First-principles data

[transition-state theory on r2SCAN+rVV10] bare ruthenium(0001), reaction Hf(NEtMe)4 → Hf(NEtMe)3* + NEtMe* (Hf(NEtMe)4 = tetrakis(ethylmethylamido)hafnium) at a full inhibitor layer of butanethiol (bound by BuSH → C4H9S* + ½ H2; 5.7 per nm²), 10 Pa gas pressure, 1.57 nm² cell (remark: not checked against measurements; a surface atom is drawn up, over an unknown barrier; from a constrained structure, not a true saddle; the final products' energy is unknown; the top may be a constrained point on the way into the layer; with estimated vibrations): base-10 logarithm of the per-site net rate in s⁻¹ at 150 °C, assuming no competing reactions = -91.2, base-10 logarithm of the per-site net rate in s⁻¹ at 250 °C, assuming no competing reactions = -75.1, base-10 logarithm of the per-site net rate in s⁻¹ at 350 °C, assuming no competing reactions = -64.2